DFT results

When GaAl$_{3}$As$_{4}$ (P$\bar{4}$3m) is calculated with first-order quasi-harmonic phonons in HSE06 (with r2SCAN's k-mesh correction), the fraction of the positive expansion contribution compensated by NTE modes (mode Grüneisen parameter γ$_{i}$ < 0) at room temperature, calculated with HSE06 is 19 %. When Cu$_{8}$Ge (I4/mmm) is calculated with first-order quasi-harmonic phonons in HSE06 (with r2SCAN's k-mesh correction), the fraction of the positive expansion contribution compensated by NTE modes (mode Grüneisen parameter γ$_{i}$ < 0) at room temperature, calculated with HSE06 is 0.00 %. In experiments on SrMoO4 (I41/a), the linear thermal expansion coefficient is 6.9 10⁻⁶/K (scheelite, in the basal plane, 303 K, X-ray powder diffraction) and the linear thermal expansion coefficient is 17.03 10⁻⁶/K (scheelite, along c, 303 K, X-ray powder diffraction). When scheelite-type strontium molybdate(VI) (I4$_{1}$/a) is calculated with first-order quasi-harmonic phonons in HSE06 (with r2SCAN's k-mesh correction), the fraction of the positive expansion contribution compensated by NTE modes (mode Grüneisen parameter γ$_{i}$ < 0) at room temperature, calculated with HSE06 is 0.00 %, the linear thermal expansion coefficient along the a axis at room temperature (HSE06) is 10.7 ppm/K, the axial TEC (1/b)(db/dT) at room temperature from HSE06 is 10.7 ppm/K, the c-axis CTE (HSE06, 300 K) is 21.1 ppm/K, the lowest principal CTE at room temperature (HSE06) is 10.7 ppm/K and the HSE06 maximum directional coefficient of thermal expansion at room temperature is 21.1 ppm/K. When CuPt-ordered GaAlAs$_{2}$ is calculated with first-order quasi-harmonic phonons in HSE06 (with r2SCAN's k-mesh correction), the fraction of the positive expansion contribution compensated by NTE modes (mode Grüneisen parameter γ$_{i}$ < 0) at room temperature, calculated with HSE06 is 17 %.